Task: estimate the r²SCAN+rVV10 result for the reaction Hf-O + NH3 → Hf-NH2 + H-O of one molecule with one Hf-O bond in Hf$_2$Si$_2$O$_5$N$_2$ (amorphous) (for one 1.96 Å Hf–O bond selected for low product energy, attacked Hf coordinated by 6 O, leaving O by 2 Hf, Hf–O–Hf angle 147°) (remark: not checked against measurements; a learned potential made the glass; other bonds change too; the search is unsure in glasses with a metal).
Answer: initial-state energy (molecule next to the bond) referenced to the free gas and the bare glass -1.48 eV

Task: estimate the LAK on r²SCAN geometries result for an O atom (bonded to 2 In and 1 Ga; 3.99 Å from the defect) at interstitial H (charge -1; as H on metal; nearest metals In at 1.9 Å, Ga at 1.9 Å, Zn at 2.0 Å, Ga at 3.1 Å and Ga at 3.3 Å) in amorphous oxide with a metal composition of In:Ga:Zn = 1:3:2 (remark: such values missed their lab check; a learned potential made the glass; usually not the lowest form at this charge).
Answer: C_Q(¹⁷O) 5.37 MHz